Simulation summary

At the r2SCAN ΔSCF level, a Ga atom (with a share of the trapped electrons; neighbours O at 1.89, 1.96 and 1.97 Å; nearest metal Zn at 2.41 Å; 5.71 Å from the defect) at interstitial H (charge -1; as a hydroxyl; nearest metals Zn at 2.2 Å, Zn at 2.4 Å, Zn at 2.4 Å, Zn at 2.5 Å and Zn at 2.6 Å) in amorphous gallium zinc oxide with an atomic Ga:Zn ratio of 1:2 (remark: not checked against measurements; a learned potential made the glass; metals trap two of the electrons, and in HSE06 such forms are almost never as stable as charge +1; includes a lasting rearrangement of the glass; without the cell's charged background, about 0.2 eV higher per unit of positive charge) shows a core-level Ga 2p binding-energy shift (relative to its element's mean in the defect-free film) of -0.43 eV.
At the r2SCAN with semicore states level, an In atom (bonded to 6 O at 2.17 to 2.30 Å) in amorphous In-Zn oxide (In:Zn = 5:1) (defect-free, quenched sample 6) (remark: such values missed their lab check, which had only other elements; a learned potential made the glass) shows a quadrupole coupling C_Q of ¹¹⁵In of 176 MHz.
According to DFT-r2SCAN, mode I cleavage on (11-22) in aluminum nitride (#186) (wurtzite structure, a corrugated cut whose sides interlock by 0.31 Å, with Al outermost on one side and N on the other) (remark: may depend on the slab's thickness; this cut was chosen for its relaxed work, and a flat one may break fewer bonds) has a rigid separation energy (rigidly separated, far apart) of 8.883 J/m².
At the r2SCAN+rVV10 level, HfO2 (polar orthorhombic Pca2₁) doped with Gd on 6.25% of the cation sublattice and charge-balanced by vacancies on 1.56% of O sites ((111) film at -3% biaxial strain, one quasi-random Hf30Gd2O63 cell, uniform polarization reversal with oxygen crossing the cation planes, through Pbcm) shows a mean travel of the anions relative to the cations of 0.660 Å and an effective charge of an anion over its travel of -2.03 e.
According to rev-vdW-DF2, an ordered monolayer of the phosphonic acid C11H25O3P (R-PO(OH)2 → RPO3H* + H*, R = undecyl, H* on a surface anion) on bare wurtzite ZnO(10-10) (2.39 molecules per nm², 2 per cell) (remark: not checked against measurements; protons moved, so the layer isn't quite the equation's product) has a reaction energy per molecule (from the uncoated surface and the gas, negative if favourable) of -3.98 eV and a reaction energy per area (from the uncoated surface and the gas, negative if favourable) of -9.5 eV/nm².
At the PW6B95-D3(BJ)//ωB97X-D3(BJ) level, the reaction of AlH(CH3)Cl with H2 to form AlH2Cl and CH4 in the gas phase (remark: the same calculation in ωB97M-V missed its lab check on activation energies) shows an activation enthalpy at 298 K (from separated reactants, singlet path) of 120.2 kJ/mol.
According to BEEF-vdW on rescaled rev-vdW-DF2 geometries, Ta in place of one Ti atom 1.0 Å below the Si-terminated C49-TiSi2(021) surface (axes a < c < b) (remark: the same calculation in rev-vdW-DF2 missed its lab check on pure metals; the real surface would probably be partly covered by its own adatoms) has a substitution energy (Ta taken from solid Ta, Ti returned to solid Ti) of 0.48 eV and a segregation energy (from the like site 4.5 Å deep, negative if this site is favored) of -0.07 eV.
At the HISS + one-dimensional multiphonon theory with HSE06 coupling level, Pd on Ga's site in zinc-blende GaP (F-43m) (net spin 1 μB at charge -2 and 0 μB at charge -3) (remark: such values missed their lab check badly, and real capture can be far faster) shows a direct multiphonon capture cross-section at 300 K (electron capture at charge -2) of 1.6e-18 cm².
According to r2SCAN+rVV10, the reaction O-AlMe2* + H2O2 → O-AlMe(OOH)* + CH4 (co-reactant's ligand exchange; following O-H* + AlMe3 → O-AlMe2* + CH4; the grafted Al is bonded to one O and one OH of the surface) on α-cristobalite SiO2(101) with 4.9 single silanols per nm² (1.63 nm² cell) (remark: this method missed its lab check on barriers) has an activation barrier (from the adsorbed state) of 0.76 eV, a transition-state energy (relative to the separated reactants) of -0.14 eV and a reverse barrier (from the adsorbed products) of 1.02 eV.
At the DD-PBE0 on HSE06 geometries level, the F_O–Zr_Al center in α-alumina (charge -1, spin 1/2, about C1 symmetry, nucleus: Zr with 5 O at 2.06 to 2.37 Å and 1 F at 2.11 Å, part of the defect and with the most spin) (remark: hardly checked against measurements for such a metal; the orbital term is left out, and may be large; the isotropic part lacks core polarization) shows an axial ⁹¹Zr hyperfine coupling b (A∥ = a + 2b) of 22.4 MHz.
At the DFT-HSE06 level, an O atom (bonded to 2 Zn at 1.93 to 2.03 Å, 1 Ga at 1.95 Å and 1 In at 2.04 Å; 2.6 Å from the defect's centre; 3.4 Å into the amorphous InGaZnO4 from the interface) at an O vacancy with added Cl (charge +1; 3.3 Å into the amorphous InGaZnO4 from the interface) in a stack of amorphous SiO2 on amorphous InGaZnO4 (remark: one small model of the interface; includes a wider rearrangement of the stack) shows an intrinsic-atomic-orbital (IAO) charge of O (ground state) of -1.00 e.
At the HSE06 ΔSCF on r2SCAN geometries level, C on O's site next to Sc on Hf's site in monoclinic HfO2 (P21/c) (charge +3, on the O site with 3 Hf at 2.04 to 2.14 Å, atom: O with 1 C at 1.36 Å, 1 Sc at 2.31 Å and 2 Hf at 2.31 to 2.33 Å, 1.4 Å from the defect) (remark: such values missed their lab check) shows a core-level O 1s binding-energy shift (relative to the same site in the perfect crystal) of 3.40 eV and a core-level O 1s binding-energy shift (relative to the mean over O's sites in the perfect crystal) of 3.14 eV.